DFT results

r2SCAN run on SnRu2Se2Cl4 in C2/m, #12 finished: magnetization M = 0.00 Bohr magnetons per atom
r2SCAN+U run on Rb3FeF5 in P4/mmm, #123 finished: magnetization M = 0.00 Bohr magnetons per atom
r2SCAN+rVV10 run on CaNi3O6 in Cmcm finished: magnetization M = 0.00 Bohr magnetons per atom
PBE run on CsFe2O3F in P6322 finished: magnetization M = 0.00 Bohr magnetons per atom
r2SCAN+rVV10 run on cadmium phosphorus triselenide (Cd2P2Se6) in P-31c, #163 finished: magnetization M = 0.00 Bohr magnetons per atom
rev-vdW-DF2 run on copper(I) telluride (Cu2Te) in R-3m, #166 finished: magnetization M = 0.00 Bohr magnetons per atom
HSE06 run on LiLa2TaO6 in P21/c, #14 finished: magnetization M = 0.00 Bohr magnetons per atom
r2SCAN run on UNpReB6 in Pbam, #55 finished: magnetization M = 0.00 Bohr magnetons per atom
r2SCANh run on antifluorite lithium selenide in Fm-3m, #225 finished: magnetization M = 0.00 Bohr magnetons per atom
r2SCAN run on YbNi2P2 in I4/mmm, #139 finished: magnetization M = 0.00 Bohr magnetons per atom
rev-vdW-DF2 run on Ti2IrH2 in I4/mmm, #139 finished: magnetization M = 0.00 Bohr magnetons per atom
HSEsol run on BeGaBS4 in P1, #1 finished: magnetization M = 0.00 Bohr magnetons per atom
r2SCAN+U run on K2FeVBr6 in P21/c, #14 finished: magnetization M = 0.70 Bohr magnetons per atom
PBE run on Cs5AgS2 in Imm2, #44 finished: magnetization M = 0.00 Bohr magnetons per atom
PBE run on LaCrOSe2 in Pnma, #62 finished: magnetization M = 0.60 Bohr magnetons per atom
r2SCAN run on Ba3Al2P4 in C2/c, #15 finished: magnetization M = 0.00 Bohr magnetons per atom
r2SCAN run on La2Rh5B4 in Fmmm, #69 finished: magnetization M = 0.00 Bohr magnetons per atom
PBE run on CsInSnS4 in P21/m, #11 finished: magnetization M = 0.00 Bohr magnetons per atom
r2SCAN run on AlCrVS4 in Pmc21, #26 finished: magnetization M = 0.00 Bohr magnetons per atom
HSE06 run on NaLuO2 in R3m, #160 finished: magnetization M = 0.00 Bohr magnetons per atom
HSEsol run on RaCu2S2 in I4/mmm, #139 finished: magnetization M = 0.00 Bohr magnetons per atom
r2SCAN run on SmAu6In in Fm-3m, #225 (remark: 4f moments left out) finished: magnetization M = 0.00 Bohr magnetons per atom
r2SCAN run on CsInO2 in P4/nmm, #129 finished: magnetization M = 0.00 Bohr magnetons per atom
r2SCAN+rVV10 run on Hg3TaF6 in P-31m, #162 finished: magnetization M = 0.00 Bohr magnetons per atom
r2SCAN+rVV10 run on LuSCl in Pmmn finished: magnetization M = 0.00 Bohr magnetons per atom
r2SCAN+D4 run on cadmium telluride (CdTe) in I41md, #109 finished: magnetization M = 0.00 Bohr magnetons per atom
r2SCAN run on Li4IrO4 in I4/m, #87 finished: magnetization M = 0.00 Bohr magnetons per atom
r2SCAN+rVV10 run on tin(IV) fluoride (SnF4) in Ccce, #68 finished: magnetization M = 0.00 Bohr magnetons per atom
r2SCAN+rVV10 run on CaAgBi in P63/mmc, #194 finished: magnetization M = 0.00 Bohr magnetons per atom
r2SCANh run on lead fluoride (PbF2) in P63mc, #186 finished: magnetization M = 0.00 Bohr magnetons per atom
r2SCAN+D4 run on Hg2IBr in I4mm, #107 finished: magnetization M = 0.00 Bohr magnetons per atom
r2SCAN+rVV10 run on Ir5Se6Br3 in P1, #1 finished: magnetization M = 0.00 Bohr magnetons per atom